compound, symmetry, theory, remark, total magnetic moment per atom [Bohr magnetons per atom]
Cu2CdSiS4, "Pmn2_1, No. 31", PBE, -, 0.00
calcium iron oxide (Ca7Fe2O9), "Cm, No. 8", r²SCAN+U, the magnetic order is undecided, 0.44
ordered Sr0.5Ca2.5P2, "P2/m, No. 10", LAK, -, 0.00
thallium bismuth manganese chloride (Tl3Bi2Mn2Cl13), "P1, No. 1", r2SCAN, the magnetic order is undecided, 0.00
manganese iron oxide (MnFeO4), "I-4, No. 82", r²SCAN+U, -, 0.50
CrSbTe, "P2_1/c, No. 14", r²SCAN+rVV10, -, 1.01
PbMn2O3(CO3), "P-1, No. 2", r²SCAN+rVV10, -, 0.20
cesium lithium scandium iodide (Cs2LiScI6), "Fm-3m, No. 225", r²SCAN+rVV10, -, 0.00
V(HF2)F2, C2/c, r2SCAN, -, 0.33
silver bismuth chromium oxide (AgBiCr2O6), "R3, No. 146", r2SCAN, -, 0.40
strontium copper phosphide (SrCuP), "P6_3/mmc, No. 194", r2SCAN, -, 0.00
uranium iridium tin germanide (U2Ir2SnGe3), "Immm, No. 71", PBE, -, 0.00
Ba2TeCl3, "P-1, No. 2", r²SCAN+rVV10, -, 0.00
K3RhO4, I-42m, r2SCAN, -, 0.50
cesium barium fluoride (Cs2BaF4), "Cmce, No. 64", r²SCAN+rVV10, -, 0.00
HgAl2(PO4)2, I-42m, r2SCAN, -, 0.00
intermetallic SrCaCu, "Pnma, No. 62", PBE, -, 0.00
potassium mercury oxide (K4HgO3), "C2/m, No. 12", r2SCAN, -, 0.00
double perovskite K2LiInF6, -, PBE0, -, 0.00
intermetallic Li5Sr8In3, "Pm-3m, No. 221", r2SCAN, -, 0.00
U5ON3, "P3m1, No. 156", r2SCAN, -, 0.29
Li5Tl3Br12, P-1, r²SCAN+rVV10, -, 0.00
LuRe2B2C, "I4/mmm, No. 139", r2SCAN, -, 0.00
barium cobalt oxide (Ba5Co5O14), "C2, No. 5", r²SCAN+U, the magnetic order is undecided, 0.38
orthorhombic barium silicide, "Pnma, No. 62", r²SCAN+rVV10, -, 0.00
W3Te2SeS3, "Cm, No. 8", r²SCAN+D4, -, 0.00
lithium calcium phosphide (LiCaP), "P6_3/mmc, No. 194", r2SCAN, -, 0.00
AgReO4, I41/a, r²SCANh, -, 0.00
tungsten cobalt phosphide (WCoP2), "P6_3/mmc, No. 194", PBE, -, 0.00
rhombohedral Ba2BiSbO6, -, r2SCAN, -, 0.00
Sr5Cr5O14, R-3m, r²SCAN+U, -, 0.00
titanium sulfide (Ti5S8), "C2/m, No. 12", PBE, -, 0.00